Relaxed structures from a DFT study of interstitial O near the interface of SiO2 on 4H-SiC(11-20)

They can include metastable forms and reference structures, such as a clean host or a free molecule. Learned potentials proposed many of the starting structures, and made any amorphous part.

A periodic cell (C80H4O58Si106, charge +1, net moment 1 μB), relaxed in r2SCAN:
248
Lattice="10.6618 0 0 0 10.0772 0 0.455 0.5969 26.1351" pbc="T T T"
C 8.1 2.124 0.499
Si 2.796 0.177 0.616
C 2.809 2.094 0.586
C 4.553 7.091 0.644
Si 6.345 7.634 0.643
C 6.416 9.528 0.592
Si 8.115 0.223 0.688
Si 6.326 2.735 0.74
Si 4.57 5.199 0.688
C 10.049 7.233 0.715
C 1.082 9.527 0.745
Si 1.009 2.647 0.757
C 0.93 4.543 0.761
C 6.336 4.607 0.785
Si 9.92 5.364 0.756
Si 1.176 7.682 0.865
Si 5.444 0.161 2.137
Si 9.015 2.74 2.112
Si 0.119 0.183 2.208
C 5.457 2.049 2.232
C 0.111 2.067 2.249
Si 3.692 2.682 2.17
C 3.682 4.564 2.212
C 9.024 4.632 2.242
C 7.27 7.117 2.201
Si 3.717 7.724 2.231
Si 9.045 7.781 2.208
C 3.671 9.628 2.184
C 9.009 9.668 2.208
Si 1.909 5.174 2.265
Si 7.246 5.234 2.277
C 1.98 7.044 2.352
Si 2.796 0.178 3.732
Si 8.123 0.204 3.735
C 2.789 2.069 3.728
C 8.129 2.097 3.7
Si 4.575 5.209 3.747
Si 6.377 7.742 3.738
C 6.353 9.626 3.703
Si 1.008 2.69 3.777
Si 6.347 2.692 3.753
C 1.013 4.571 3.799
C 6.346 4.581 3.782
Si 9.908 5.222 3.778
C 4.609 7.109 3.756
C 9.913 7.124 3.763
Si 1.032 7.729 3.802
C 1.023 9.619 3.75
Si 0.13 0.176 5.292
Si 5.46 0.175 5.259
C 0.126 2.067 5.315
C 5.459 2.067 5.29
Si 3.681 2.691 5.273
Si 9.015 2.701 5.267
C 3.683 4.58 5.281
C 9.017 4.588 5.307
Si 1.91 5.211 5.315
Si 7.242 5.216 5.297
C 1.918 7.107 5.332
C 7.251 7.112 5.285
Si 3.695 7.734 5.283
Si 9.021 7.742 5.292
C 3.684 9.622 5.28
C 9.011 9.633 5.282
Si 2.794 0.175 6.821
Si 8.126 0.178 6.818
C 2.792 2.067 6.829
C 8.126 2.073 6.819
Si 1.015 2.693 6.849
Si 6.347 2.693 6.819
C 6.351 4.582 6.825
Si 4.576 5.212 6.8
Si 9.909 5.215 6.835
C 4.58 7.109 6.819
C 9.91 7.112 6.837
Si 6.355 7.735 6.811
C 1.017 9.622 6.842
C 6.349 9.622 6.811
C 1.019 4.581 6.858
Si 1.023 7.734 6.85
C 3.682 4.575 8.324
Si 7.248 5.211 8.342
Si 3.685 7.738 8.344
Si 5.459 10.249 8.35
C 5.457 2.064 8.362
C 10.792 2.072 8.406
Si 3.68 2.687 8.365
Si 9.016 2.694 8.361
C 9.023 4.582 8.373
Si 1.912 5.212 8.386
C 1.912 7.109 8.392
C 7.245 7.106 8.351
Si 9.021 7.732 8.366
C 3.679 9.624 8.373
C 9.014 9.621 8.367
Si 10.79 10.254 8.381
Si 4.571 5.21 9.818
C 2.783 2.062 9.933
C 8.128 2.066 9.909
Si 6.344 2.687 9.888
C 6.357 4.577 9.87
Si 9.928 5.208 9.9
C 4.574 7.112 9.874
C 9.916 7.102 9.913
Si 1.018 7.734 9.92
Si 6.361 7.728 9.876
C 1.012 9.624 9.934
C 6.345 9.616 9.899
Si 8.128 10.246 9.9
Si 2.783 10.254 9.915
Si 1.017 2.697 9.952
C 1.031 4.583 9.95
C 3.666 4.565 11.32
C 5.433 2.052 11.426
Si 9.027 2.681 11.442
C 9.066 4.568 11.438
Si 7.309 5.19 11.366
C 7.282 7.08 11.401
Si 3.663 7.747 11.387
Si 9.044 7.728 11.447
C 9.024 9.613 11.444
Si 5.439 10.24 11.429
C 10.807 2.081 11.538
Si 3.666 2.688 11.465
Si 1.902 5.221 11.506
C 1.895 7.117 11.479
C 3.657 9.64 11.482
Si 10.799 10.259 11.483
Si 4.716 5.199 12.649
C 6.405 4.539 12.847
C 4.63 7.03 12.821
C 8.087 2.018 12.947
Si 6.346 2.654 12.934
Si 6.365 7.699 12.889
C 6.338 9.556 12.934
Si 9.881 5.219 13.012
C 9.902 7.108 13.046
Si 1.029 7.751 13.032
Si 8.093 10.205 12.957
C 2.795 2.133 13.145
Si 0.994 2.732 13.132
C 1.039 4.628 13.15
C 1.001 9.643 13.054
Si 2.789 10.274 13.075
O 4.035 4.539 13.941
Si 3.778 7.579 14.313
Si 8.887 2.697 14.445
Si 7.095 5.197 14.428
C 5.617 1.81 14.477
C 8.857 4.582 14.491
C 7.139 7.069 14.471
Si 8.896 7.693 14.535
C 3.754 9.429 14.511
C 8.938 9.543 14.483
Si 5.523 10.054 14.529
C 10.643 2.045 14.633
Si 3.478 3.134 14.611
C 2.015 7.181 14.568
Si 10.66 10.211 14.554
Si 1.696 5.353 14.85
O 4.712 2.345 15.354
H 8.433 9.949 15.369
O 6.071 4.777 15.674
O 4.663 6.919 15.737
O 3.123 9.419 15.842
O 8.328 2.264 15.946
C 2.902 4.325 15.898
O 0.528 5.283 15.941
O 6.103 9.272 15.867
O 0.576 9.47 15.897
O 10.869 2.512 16.037
Si 9.609 5.357 16.006
O 9.343 6.974 15.966
Si 6.292 7.67 15.995
Si 1.796 8.41 15.996
Si 4.564 5.173 16.206
H 2.406 4.04 16.821
Si 9.498 2.796 16.969
O 9.234 4.397 17.265
O 1.712 7.564 17.353
O 6.872 7.325 17.457
O 4.627 5.265 17.795
O 9.543 2.045 18.357
Si 7.166 8.044 18.927
O 8.622 8.773 18.926
Si 1.786 7.758 18.961
O 3.969 2.958 19.058
O 5.898 9.032 19.109
Si 4.668 4.408 19.157
O 3.34 8.113 19.202
O 0.637 8.832 19.336
O 6.213 4.223 19.514
O 3.857 0.459 19.555
O 1.533 6.413 19.825
Si 4.455 9.084 19.842
Si 9.325 2.052 19.96
Si 9.839 9.126 19.974
Si 3.388 1.868 20.109
O 1.789 2.065 20.192
O 7.183 7.038 20.171
O 3.88 5.256 20.252
O 9.74 0.585 20.422
O 7.803 2.37 20.355
O 10.217 3.15 20.721
Si 6.984 3.67 20.824
Si 2.496 5.71 20.937
Si 1.041 2.969 21.313
O 7.846 4.893 21.401
O 9.706 8.332 21.362
O 4.621 8.682 21.395
O 1.702 4.433 21.495
O 3.836 1.978 21.65
Si 7.189 6.347 21.642
O 5.952 3.329 21.987
O 2.989 6.711 22.113
O 5.661 6.381 22.191
Si 4.431 7.42 22.402
Si 5.029 2.232 22.692
O 1.064 2.26 22.78
O 8.098 7.025 22.788
Si 8.996 8.362 22.813
O 5.872 0.896 22.963
O 8.011 9.606 23.085
Si 7.179 0.657 23.895
O 8.046 2.031 23.909
O 4.468 7.966 23.912
O 10.157 8.307 23.94
O 10.039 3.736 24.001
O 4.464 2.816 24.068
Si 0.862 3.114 24.147
O 2.209 4.03 24.338
O 7.597 4.568 24.411
Si 8.639 3.302 24.719
Si 3.617 3.665 25.125
Si 3.975 8.384 25.377
Si 10.309 8.995 25.388
O 6.472 10.454 25.354
O 4.321 5.091 25.503
Si 7.775 5.803 25.478
O 7.46 7.429 25.454
O 0.974 9.97 25.515
O 3.874 10.02 25.48
O 9.15 10.124 25.503
O 0.752 2.455 25.628
O 9.387 5.65 25.648
H 6.011 2.886 25.714
O 2.486 7.763 25.683
H 1.913 5.534 26.024

A periodic cell (C80H4O58Si106, charge +1, net moment 1 μB), relaxed in r2SCAN:
248
Lattice="10.6618 0 0 0 10.0772 0 0.455 0.5969 26.1351" pbc="T T T"
C 8.095 2.131 0.506
Si 2.792 0.178 0.61
C 2.795 2.097 0.597
C 4.545 7.094 0.645
Si 6.337 7.638 0.65
C 6.418 9.53 0.609
Si 8.112 0.229 0.697
Si 6.319 2.742 0.746
Si 4.562 5.202 0.691
C 10.042 7.242 0.721
C 1.077 9.535 0.744
Si 0.998 2.654 0.759
C 0.92 4.55 0.756
C 6.328 4.614 0.793
Si 9.912 5.373 0.758
Si 1.169 7.69 0.863
Si 5.435 0.169 2.138
Si 9.004 2.749 2.114
Si 0.113 0.192 2.205
C 0.097 2.074 2.248
C 5.445 2.057 2.235
Si 3.68 2.689 2.171
C 3.67 4.571 2.213
C 9.013 4.639 2.241
C 7.261 7.123 2.206
Si 3.707 7.731 2.228
Si 9.035 7.789 2.21
C 3.663 9.634 2.179
C 9.004 9.675 2.21
Si 1.898 5.182 2.259
Si 7.236 5.241 2.283
C 1.971 7.051 2.349
Si 2.784 0.187 3.724
Si 8.11 0.214 3.732
C 2.775 2.078 3.725
C 8.113 2.107 3.698
Si 4.561 5.219 3.749
Si 6.364 7.751 3.739
C 1.012 9.628 3.744
C 6.341 9.635 3.703
Si 0.994 2.7 3.771
Si 6.332 2.701 3.756
C 0.999 4.581 3.789
C 6.33 4.59 3.785
Si 9.894 5.232 3.775
C 4.597 7.118 3.754
C 9.9 7.133 3.761
Si 1.02 7.739 3.794
Si 0.113 0.188 5.28
Si 5.444 0.186 5.256
C 0.106 2.078 5.303
C 5.441 2.078 5.292
Si 3.664 2.703 5.267
Si 8.995 2.713 5.262
C 3.665 4.592 5.283
C 8.997 4.599 5.3
Si 1.893 5.223 5.301
Si 7.222 5.228 5.3
C 1.903 7.118 5.322
C 7.234 7.124 5.287
Si 3.68 7.744 5.278
Si 9.004 7.754 5.286
C 3.669 9.632 5.271
C 8.994 9.644 5.276
Si 2.775 0.187 6.806
Si 8.104 0.192 6.809
C 2.771 2.081 6.815
C 8.102 2.086 6.813
Si 0.993 2.706 6.832
Si 6.326 2.706 6.823
C 0.996 4.594 6.834
C 6.327 4.595 6.829
Si 4.555 5.226 6.808
Si 9.885 5.23 6.823
C 4.563 7.12 6.815
C 9.891 7.126 6.827
Si 1.005 7.748 6.833
Si 6.337 7.748 6.81
C 0.998 9.636 6.826
C 6.329 9.636 6.807
Si 3.656 2.705 8.348
C 3.657 4.593 8.341
Si 7.218 5.228 8.347
Si 3.668 7.748 8.337
Si 5.436 10.265 8.344
Si 10.764 0.192 8.358
C 5.433 2.082 8.371
C 10.763 2.084 8.383
Si 8.987 2.709 8.352
C 8.99 4.597 8.356
Si 1.883 5.229 8.352
C 1.893 7.124 8.368
C 7.224 7.123 8.353
Si 8.998 7.75 8.352
C 3.659 9.636 8.353
C 8.989 9.638 8.355
Si 4.552 5.228 9.849
C 2.76 2.079 9.898
C 8.097 2.083 9.903
Si 0.984 2.71 9.92
Si 6.32 2.706 9.905
C 0.987 4.596 9.89
C 6.323 4.595 9.881
Si 9.876 5.23 9.877
C 4.561 7.123 9.868
C 9.892 7.124 9.891
Si 6.339 7.75 9.879
Si 0.999 7.754 9.888
C 0.985 9.644 9.907
C 6.32 9.637 9.892
Si 2.762 10.265 9.884
Si 8.099 10.266 9.887
Si 3.652 2.703 11.412
Si 8.979 2.706 11.437
C 3.65 4.586 11.376
C 8.982 4.593 11.413
Si 1.877 5.236 11.396
Si 7.213 5.228 11.397
C 1.895 7.129 11.423
C 7.25 7.121 11.413
Si 3.666 7.751 11.383
Si 9.019 7.756 11.423
C 3.646 9.638 11.432
C 8.982 9.642 11.431
Si 5.421 10.263 11.425
Si 10.755 10.279 11.446
C 5.42 2.08 11.469
C 10.759 2.1 11.501
Si 4.564 5.24 12.831
C 6.303 4.587 12.939
Si 9.867 5.25 12.922
C 4.619 7.072 12.857
Si 6.368 7.744 12.932
C 2.739 2.087 12.978
C 8.069 2.061 12.981
Si 6.324 2.706 13.006
C 0.998 4.639 12.957
C 9.914 7.133 12.975
Si 1.032 7.781 12.96
C 6.287 9.631 12.959
C 0.973 9.654 12.993
Si 8.063 10.236 12.965
Si 2.747 10.252 12.976
Si 0.98 2.742 13.062
O 3.496 4.688 14.123
Si 3.619 2.703 14.434
Si 8.953 2.74 14.438
C 8.968 4.617 14.448
Si 1.867 5.404 14.408
Si 3.84 7.693 14.373
C 3.693 9.532 14.448
Si 7.177 5.268 14.451
C 7.211 7.131 14.505
C 2.052 7.232 14.479
Si 8.979 7.696 14.513
C 8.95 9.557 14.454
Si 5.424 10.207 14.535
Si 10.663 10.217 14.511
C 10.701 2.043 14.6
C 5.396 2.055 14.588
H 8.455 9.938 15.356
O 6.157 4.817 15.627
O 0.955 5.029 15.69
O 4.712 7.273 15.717
O 9.705 6.919 15.816
O 3.01 9.519 15.758
O 6.162 9.464 15.805
Si 9.995 5.308 15.862
Si 1.763 8.408 15.944
O 0.521 9.443 15.858
O 0.328 2.402 16.021
O 5.837 2.359 15.965
O 8.454 2.357 15.962
Si 6.254 7.816 15.977
C 3.394 3.196 16.119
Si 5.147 3.808 16.406
H 2.578 3.305 16.814
Si 9.665 2.807 16.961
O 9.639 4.439 17.188
O 1.714 7.558 17.302
O 6.94 7.454 17.408
O 4.944 4.666 17.733
O 9.528 2.113 18.374
Si 1.831 7.728 18.912
Si 7.233 8.03 18.927
O 8.683 8.776 18.959
O 3.4 8.035 19.142
O 5.959 8.996 19.184
Si 4.814 4.276 19.275
O 0.71 8.821 19.321
O 4.119 2.842 19.378
O 3.845 10.436 19.583
O 6.349 4.211 19.688
O 1.555 6.391 19.79
Si 4.486 9 19.843
Si 9.381 2.063 19.983
Si 9.922 9.131 19.973
O 3.947 5.354 20.06
O 7.282 6.953 20.133
O 1.815 1.954 20.24
Si 3.406 1.715 20.265
O 9.853 0.599 20.393
O 7.888 2.316 20.521
O 10.291 3.187 20.69
Si 2.575 5.685 20.847
Si 7.053 3.604 20.998
Si 1.096 2.945 21.301
O 1.87 4.356 21.403
O 9.797 8.353 21.372
O 4.615 8.631 21.404
O 7.89 4.841 21.581
Si 7.243 6.324 21.638
O 3.79 1.74 21.823
O 5.894 3.239 22.031
O 3.043 6.626 22.079
O 5.708 6.359 22.175
Si 4.457 7.368 22.404
Si 5.018 2.124 22.776
O 1.055 2.282 22.785
O 8.127 7.063 22.764
Si 9.054 8.375 22.801
O 5.913 0.824 23.012
O 8.094 9.635 23.081
Si 7.239 0.641 23.922
O 8.057 2.046 23.919
O 4.461 7.917 23.916
O 10.04 3.762 24.014
O 10.186 8.296 23.955
O 4.467 2.759 24.134
Si 0.86 3.131 24.151
O 2.218 4.031 24.334
O 7.587 4.572 24.428
Si 8.642 3.317 24.733
Si 3.613 3.659 25.141
Si 3.969 8.377 25.371
Si 10.307 9 25.394
O 6.493 10.452 25.369
O 4.322 5.086 25.505
Si 7.765 5.812 25.487
O 7.45 7.437 25.456
O 0.966 9.98 25.518
O 3.872 10.015 25.473
O 9.142 10.129 25.506
O 0.747 2.463 25.627
H 6.011 2.89 25.72
O 9.377 5.663 25.652
O 2.477 7.768 25.682
H 1.9 5.538 26.016

A periodic cell (C80H4O58Si106, charge +1, net moment 1 μB), relaxed in r2SCAN:
248
Lattice="10.6618 0 0 0 10.0772 0 0.455 0.5969 26.1351" pbc="T T T"
C 8.099 2.131 0.508
Si 2.797 0.177 0.607
C 2.806 2.097 0.591
C 4.546 7.095 0.645
C 6.42 9.533 0.611
Si 8.116 0.23 0.699
Si 4.566 5.204 0.696
C 10.044 7.243 0.725
Si 6.338 7.64 0.651
C 1.08 9.536 0.743
Si 1.007 2.655 0.761
Si 6.324 2.743 0.751
C 0.925 4.551 0.759
C 6.331 4.615 0.798
Si 9.915 5.374 0.762
Si 1.169 7.691 0.868
Si 5.44 0.171 2.143
Si 9.01 2.751 2.117
Si 0.118 0.194 2.206
C 5.451 2.059 2.242
Si 3.687 2.69 2.173
C 3.675 4.573 2.219
C 9.018 4.642 2.247
C 7.263 7.126 2.209
Si 3.711 7.733 2.229
Si 9.038 7.792 2.213
C 3.667 9.637 2.18
C 9.009 9.678 2.213
C 0.106 2.077 2.251
Si 1.903 5.185 2.264
Si 7.24 5.244 2.288
C 1.975 7.054 2.353
Si 2.79 0.19 3.726
Si 8.116 0.218 3.735
C 2.782 2.082 3.729
C 8.12 2.111 3.703
Si 6.368 7.755 3.743
C 1.018 9.632 3.747
C 6.347 9.638 3.708
Si 1.001 2.704 3.775
Si 6.339 2.704 3.762
C 1.005 4.585 3.795
C 6.336 4.594 3.794
Si 4.566 5.222 3.756
Si 9.899 5.236 3.78
C 4.601 7.121 3.757
C 9.905 7.137 3.765
Si 1.024 7.743 3.798
Si 0.12 0.193 5.283
Si 5.451 0.191 5.261
C 0.114 2.083 5.309
C 5.449 2.083 5.3
Si 3.671 2.707 5.273
Si 9.003 2.717 5.268
C 3.672 4.597 5.295
C 9.003 4.604 5.308
Si 1.899 5.228 5.309
Si 7.228 5.232 5.31
C 1.909 7.123 5.326
C 7.24 7.128 5.292
Si 3.686 7.749 5.281
Si 9.01 7.759 5.29
C 3.676 9.637 5.274
C 9.001 9.649 5.28
Si 2.783 0.194 6.81
Si 8.113 0.198 6.813
C 2.78 2.088 6.822
C 8.111 2.092 6.819
Si 1.002 2.713 6.838
Si 6.334 2.711 6.833
C 1.004 4.601 6.843
C 6.334 4.6 6.845
Si 4.561 5.232 6.822
Si 9.892 5.236 6.83
C 4.569 7.126 6.819
C 9.898 7.132 6.831
Si 1.012 7.755 6.836
Si 6.343 7.753 6.816
C 1.006 9.643 6.829
C 6.337 9.64 6.813
Si 3.675 7.755 8.34
Si 5.445 0.193 8.351
Si 10.774 0.202 8.361
C 5.443 2.088 8.383
C 10.774 2.095 8.39
Si 3.665 2.711 8.359
Si 8.997 2.716 8.359
C 3.664 4.6 8.361
C 8.998 4.604 8.366
Si 1.891 5.238 8.363
Si 7.225 5.233 8.366
C 1.9 7.133 8.372
C 7.231 7.128 8.359
Si 9.005 7.758 8.355
C 3.668 9.643 8.356
C 8.998 9.646 8.359
C 2.775 2.094 9.909
C 8.107 2.091 9.909
Si 0.999 2.723 9.928
Si 6.329 2.706 9.922
C 0.997 4.61 9.904
C 6.327 4.596 9.911
Si 4.559 5.233 9.874
Si 9.882 5.24 9.886
C 4.569 7.125 9.87
C 9.9 7.134 9.895
Si 1.007 7.768 9.889
Si 6.345 7.753 9.883
C 6.331 9.641 9.899
C 0.996 9.658 9.909
Si 2.774 10.279 9.887
Si 8.108 10.274 9.89
Si 3.666 2.703 11.444
Si 8.989 2.716 11.443
C 3.658 4.594 11.425
C 8.984 4.603 11.425
Si 7.213 5.225 11.431
Si 1.888 5.257 11.409
C 1.903 7.149 11.425
C 7.257 7.116 11.418
Si 3.676 7.763 11.377
Si 9.025 7.766 11.424
C 3.661 9.639 11.428
C 8.995 9.653 11.431
Si 5.434 10.267 11.435
Si 10.765 10.306 11.443
C 5.435 2.083 11.487
C 10.772 2.125 11.507
Si 4.58 5.274 12.857
Si 9.889 5.267 12.916
C 4.626 7.097 12.85
Si 1.023 7.83 12.945
Si 6.38 7.752 12.927
C 2.759 2.07 12.965
C 8.079 2.075 12.984
C 6.29 4.575 13.033
C 1.018 4.665 12.967
C 9.921 7.151 12.975
C 6.317 9.622 12.957
C 0.974 9.684 12.986
Si 2.755 10.248 12.963
Si 8.084 10.251 12.966
Si 6.311 2.676 13.053
Si 1.023 2.755 13.069
O 3.463 5.005 14.271
Si 8.976 2.758 14.43
C 9.017 4.637 14.437
Si 1.775 5.534 14.409
Si 3.835 7.693 14.376
Si 7.266 5.295 14.47
C 7.231 7.145 14.49
C 2.013 7.324 14.471
Si 8.988 7.727 14.51
C 3.73 9.53 14.455
C 8.973 9.584 14.461
Si 10.683 10.258 14.511
C 5.459 1.931 14.629
C 10.724 2.078 14.592
Si 3.597 2.244 14.597
Si 5.496 10.143 14.562
C 3.658 3.956 15.306
H 8.474 9.961 15.362
O 0.937 5.113 15.716
O 4.726 7.208 15.695
O 6.507 4.884 15.848
O 9.681 6.955 15.832
O 6.189 9.395 15.844
O 3.08 9.486 15.791
Si 9.975 5.345 15.883
O 0.562 9.532 15.873
O 5.734 2.407 15.995
O 8.468 2.375 15.952
O 0.352 2.464 16.004
Si 6.266 7.753 15.987
Si 1.769 8.46 15.954
H 2.904 4.149 16.068
Si 5.263 3.958 16.256
Si 9.683 2.831 16.952
O 9.625 4.46 17.196
O 1.691 7.585 17.295
O 6.924 7.388 17.428
O 4.713 4.48 17.648
O 9.581 2.111 18.353
Si 1.805 7.715 18.91
Si 7.207 8.009 18.93
O 8.661 8.746 18.954
O 3.383 7.981 19.147
Si 4.748 4.204 19.22
O 5.928 8.98 19.156
O 0.689 8.81 19.333
O 4.127 2.76 19.452
O 6.305 4.236 19.575
O 3.772 10.374 19.613
O 1.515 6.37 19.772
Si 4.464 8.959 19.839
Si 9.361 2.054 19.954
O 3.895 5.301 19.999
Si 9.893 9.115 19.973
O 7.243 6.96 20.157
Si 3.365 1.654 20.312
O 1.78 1.926 20.263
O 9.798 0.584 20.381
O 7.845 2.326 20.409
O 10.251 3.163 20.709
Si 2.546 5.656 20.815
Si 6.996 3.602 20.89
Si 1.061 2.928 21.311
O 1.835 4.34 21.395
O 9.771 8.343 21.376
O 4.629 8.587 21.396
O 7.835 4.811 21.532
Si 7.217 6.3 21.646
O 3.742 1.663 21.874
O 5.828 3.204 21.905
O 3.033 6.596 22.044
O 5.688 6.318 22.199
Si 4.44 7.335 22.4
Si 5.005 2.118 22.752
O 1.036 2.273 22.798
O 8.121 7.025 22.767
Si 9.034 8.351 22.809
O 5.923 0.839 23.01
O 8.073 9.608 23.096
Si 7.24 0.641 23.925
O 8.071 2.04 23.917
O 4.43 7.898 23.907
O 10.044 3.772 24.025
O 10.173 8.284 23.959
O 4.504 2.806 24.107
Si 0.86 3.131 24.158
O 2.225 4.023 24.332
O 7.588 4.571 24.43
Si 8.645 3.316 24.733
Si 3.626 3.663 25.133
Si 3.965 8.37 25.368
Si 10.306 8.997 25.394
O 6.493 10.462 25.374
O 4.321 5.093 25.512
Si 7.766 5.811 25.489
O 7.45 7.437 25.457
O 0.966 9.978 25.517
O 3.873 10.01 25.47
O 9.143 10.127 25.508
O 0.749 2.464 25.634
H 6.014 2.89 25.726
O 9.377 5.665 25.658
O 2.473 7.764 25.687
H 1.906 5.54 26.021

A periodic cell (C80H4O58Si106), relaxed in r2SCAN:
248
Lattice="10.6618 0 0 0 10.0772 0 0.455 0.5969 26.1351" pbc="T T T"
C 8.096 2.13 0.508
Si 2.795 0.176 0.61
C 2.801 2.096 0.594
C 4.545 7.094 0.646
C 6.419 9.53 0.614
Si 8.114 0.228 0.702
Si 4.564 5.203 0.697
C 10.043 7.241 0.722
Si 6.337 7.638 0.654
C 1.079 9.534 0.744
Si 1.002 2.652 0.76
Si 6.322 2.742 0.75
C 0.922 4.549 0.759
C 6.33 4.614 0.797
Si 9.913 5.372 0.763
Si 1.17 7.689 0.867
Si 5.437 0.168 2.144
Si 9.006 2.748 2.119
Si 0.115 0.19 2.208
C 0.101 2.074 2.248
C 5.447 2.056 2.239
Si 3.683 2.688 2.175
C 3.672 4.571 2.217
C 9.015 4.639 2.245
C 7.262 7.122 2.208
Si 3.709 7.73 2.231
Si 9.037 7.788 2.214
C 3.665 9.634 2.18
C 9.007 9.675 2.213
Si 1.9 5.181 2.265
Si 7.238 5.24 2.288
C 1.972 7.051 2.351
Si 2.787 0.186 3.729
Si 8.113 0.213 3.738
C 2.777 2.077 3.727
C 8.116 2.106 3.7
Si 6.366 7.75 3.744
C 1.015 9.627 3.745
C 6.344 9.634 3.705
Si 0.996 2.699 3.776
Si 6.334 2.7 3.762
C 1.001 4.58 3.792
C 6.333 4.589 3.789
Si 4.563 5.218 3.756
Si 9.896 5.231 3.782
C 4.599 7.117 3.755
C 9.903 7.132 3.763
Si 1.022 7.738 3.8
Si 0.116 0.187 5.286
Si 5.447 0.185 5.262
C 0.109 2.077 5.305
C 5.444 2.077 5.294
Si 3.666 2.701 5.275
Si 8.998 2.711 5.27
C 3.668 4.591 5.288
C 8.999 4.598 5.304
Si 1.895 5.222 5.31
Si 7.224 5.226 5.308
C 1.906 7.117 5.323
C 7.237 7.122 5.287
Si 3.683 7.743 5.283
Si 9.007 7.752 5.292
C 3.672 9.631 5.271
C 8.997 9.643 5.278
Si 2.779 0.187 6.812
Si 8.108 0.191 6.816
C 2.774 2.08 6.819
C 8.106 2.085 6.815
Si 0.997 2.705 6.841
Si 6.328 2.705 6.831
C 0.999 4.593 6.838
C 6.33 4.593 6.834
Si 4.556 5.224 6.82
Si 9.887 5.228 6.833
C 4.566 7.119 6.814
C 9.894 7.124 6.828
Si 1.008 7.747 6.841
Si 6.34 7.746 6.817
C 1.001 9.635 6.826
C 6.333 9.634 6.807
C 3.659 4.592 8.347
Si 3.671 7.746 8.342
Si 10.769 0.192 8.365
C 5.438 2.079 8.371
C 10.768 2.085 8.386
Si 3.659 2.705 8.362
Si 8.992 2.708 8.363
C 8.992 4.596 8.361
Si 1.885 5.228 8.366
Si 7.219 5.225 8.361
C 1.896 7.124 8.369
C 7.228 7.12 8.352
Si 9.001 7.748 8.359
C 3.662 9.635 8.35
C 8.993 9.637 8.355
Si 5.44 10.263 8.351
C 2.767 2.084 9.908
C 8.103 2.082 9.906
Si 0.992 2.714 9.933
Si 6.323 2.701 9.914
C 0.989 4.599 9.897
C 6.322 4.59 9.887
Si 4.55 5.22 9.871
Si 9.877 5.229 9.891
C 4.563 7.116 9.861
C 9.896 7.123 9.892
Si 6.341 7.742 9.884
Si 1.004 7.754 9.898
C 0.99 9.646 9.905
C 6.325 9.632 9.889
Si 2.766 10.27 9.887
Si 8.103 10.265 9.893
Si 3.662 2.703 11.446
Si 8.989 2.708 11.449
C 3.649 4.585 11.396
C 8.978 4.593 11.42
Si 1.879 5.236 11.418
Si 7.202 5.216 11.42
C 1.897 7.133 11.428
C 7.255 7.11 11.407
Si 3.674 7.754 11.38
Si 9.019 7.752 11.427
C 3.652 9.633 11.417
C 8.989 9.642 11.426
Si 5.427 10.257 11.429
Si 10.76 10.291 11.448
C 5.428 2.072 11.463
C 10.772 2.11 11.507
C 4.635 7.113 12.831
Si 9.868 5.245 12.935
Si 4.529 5.276 12.876
Si 6.373 7.742 12.923
C 6.31 9.615 12.945
C 2.758 2.054 12.986
C 8.076 2.065 12.982
Si 6.311 2.691 13.015
C 0.999 4.649 12.973
C 6.277 4.579 12.955
C 9.906 7.132 12.975
Si 1.019 7.796 12.967
C 0.966 9.662 12.985
Si 2.748 10.232 12.959
Si 8.071 10.242 12.962
Si 1.016 2.754 13.081
O 3.471 5.048 14.139
Si 8.96 2.745 14.444
Si 1.883 5.461 14.418
Si 3.821 7.678 14.363
C 3.714 9.527 14.441
C 8.96 4.62 14.458
Si 7.153 5.25 14.471
C 7.205 7.119 14.498
C 2.005 7.3 14.483
Si 8.966 7.697 14.512
C 8.955 9.56 14.451
Si 5.475 10.157 14.541
Si 10.664 10.238 14.508
C 5.481 1.958 14.591
C 10.716 2.059 14.59
Si 3.639 2.336 14.568
H 8.457 9.944 15.35
O 6.139 4.835 15.653
O 0.944 5.09 15.692
O 4.693 7.267 15.713
O 9.677 6.936 15.829
O 6.187 9.415 15.821
O 3.03 9.531 15.754
O 5.947 2.392 15.891
Si 9.99 5.326 15.865
Si 1.756 8.456 15.935
O 0.526 9.509 15.875
O 8.501 2.339 15.975
O 0.363 2.429 16
C 3.395 3.134 16.041
Si 6.242 7.767 15.974
Si 5.068 3.753 16.331
H 2.51 3.583 16.455
Si 9.713 2.816 16.951
O 9.652 4.445 17.193
O 1.694 7.612 17.303
O 6.921 7.414 17.419
O 4.88 4.63 17.677
O 9.615 2.11 18.366
Si 1.799 7.761 18.908
Si 7.214 8.023 18.915
O 8.661 8.778 18.952
Si 4.777 4.299 19.217
O 3.369 8.047 19.166
O 5.938 8.989 19.172
O 0.685 8.86 19.333
O 4.159 2.846 19.447
O 3.833 10.441 19.604
O 6.307 4.317 19.679
O 1.504 6.429 19.793
Si 4.472 9.004 19.842
Si 9.371 2.078 19.958
O 3.889 5.371 20
Si 9.888 9.146 19.971
O 1.81 1.974 20.245
O 7.276 6.978 20.152
Si 3.401 1.724 20.28
O 9.785 0.607 20.414
O 7.856 2.367 20.412
O 10.265 3.184 20.716
Si 2.543 5.705 20.817
Si 7.021 3.636 20.939
Si 1.082 2.961 21.299
O 1.837 4.383 21.398
O 9.774 8.358 21.37
O 4.623 8.63 21.404
O 7.875 4.84 21.575
Si 7.232 6.323 21.639
O 3.764 1.725 21.85
O 5.892 3.22 21.989
O 3.034 6.63 22.059
O 5.697 6.35 22.18
Si 4.447 7.364 22.393
Si 5.014 2.13 22.763
O 1.056 2.294 22.786
O 8.117 7.054 22.774
Si 9.04 8.37 22.802
O 5.907 0.83 23.019
O 8.08 9.627 23.095
Si 7.232 0.644 23.925
O 8.061 2.043 23.922
O 4.447 7.909 23.911
O 10.041 3.766 24.024
O 10.178 8.296 23.955
O 4.489 2.787 24.124
Si 0.863 3.136 24.151
O 2.222 4.034 24.338
O 7.588 4.571 24.433
Si 8.643 3.316 24.735
Si 3.62 3.662 25.139
Si 3.968 8.372 25.368
Si 10.306 8.998 25.394
O 6.492 10.457 25.376
O 4.322 5.091 25.511
Si 7.765 5.812 25.49
O 7.45 7.437 25.46
O 0.966 9.978 25.517
O 3.872 10.012 25.472
O 9.144 10.128 25.511
O 0.752 2.464 25.627
H 6.014 2.891 25.723
O 9.377 5.666 25.656
O 2.475 7.765 25.684
H 1.902 5.538 26.021
